First-principles data

Q: What does r2SCAN+rVV10 on rescaled rev-vdW-DF2 geometries give for Ru_Ti defect at a depth of 1.3 Å in Si-terminated C49-TiSi2(021) (a < c < b setting) (remark: the same calculation in rev-vdW-DF2 missed its lab check on pure metals; the real surface would probably be partly covered by its own adatoms)?
A: The substitution energy of Ru for Ti relative to bulk Ru and bulk Ti is 1.18 eV and the ΔE_seg (this site minus the equivalent site at 4.5 Å depth) is -0.69 eV.